Simulation summary

formula; symmetry; case; theory; remark; result
CoCuNi2; P4/mmm; (110)-oriented surface, 7.0 Å film; HSE12s; doubtful: it includes the strain energy of another functional's geometry; surface energy per unit area 0.68 J/m^2
FeHfNi4; R3m; -; rVV10; -; "density of states within about 0.4 eV of the Fermi energy 0.980 states/eV per atom; spin polarization near the Fermi level -48.46 %; largest local magnetic moment (spin contribution) 2.396 μB"
Cr4Te8V; P-3m1; substitutional Sb on the Te site (4-fold site), 1 in 16; DFT-PBEsol; -; substitution energy E_sub 0.59 eV
FeNi4Pd; C2/m; (100)-oriented surface, 15.1 Å film; hybrid DFT (HSE06); -; total magnetic moment per atom 1.13 μB/atom
CuPt4Sn; C2/m; (100)-oriented surface, 4.4 Å film; BEEF-vdW; doubtful; density of states within about 0.2 eV of the Fermi energy 1.076 states/eV per atom
In3Se; R-3m; (10-10) surface, 6.8 Å film; EV93; -; density of states within about 0.2 eV of the Fermi energy 0.347 states/eV per atom
NNb3; Pnma; -; DFT-PBEsol; -; formation enthalpy -0.71 eV per atom
Ba2CaCu2ZnO6; P4/mmm; (101) surface, 11.0 Å film; hybrid DFT (HSE06); -; calculated VBM–CBM gap 0.00 eV